(11-20) AlO<sub>3</sub>Y surface (P3m1), 8.3 Å film / GGA-PBEsol / ionization energy: 4.73 eV
CdS, (110) film, about 15 Å thick / HSE06@PBE / ionization energy: 6.64 eV
ZnSiCS, (11-20) film, about 8 Å thick (on the ordered crystal's own axes) / GGA-PBEsol / ionization energy: 4.84 eV
HSi<sub>3</sub>Sn, atomically thin sheet, with Cl for the outermost H / LDA / ionization energy: 5.98 eV
(11-20) AlGaInP<sub>3</sub> surface (P3m1), 7.9 Å film / GGA-PBE / ionization energy: 5.47 eV
(100) ordered In<sub>0.5</sub>Al<sub>0.5</sub>P surface (P-4m2), 6.0 Å film / GGA-PBEsol / ionization energy: 5.34 eV
(11-20) ordered In<sub>0.4</sub>Ga<sub>0.2</sub>Al<sub>0.4</sub>As surface (R3m), 6.2 Å film / GGA-PBEsol / ionization energy: 5.14 eV
(100) ordered In<sub>0.5</sub>Ga<sub>0.5</sub>P surface (Pmn2<sub>1</sub>), 8.0 Å film / PBEsol+D3(BJ) / ionization energy: 5.26 eV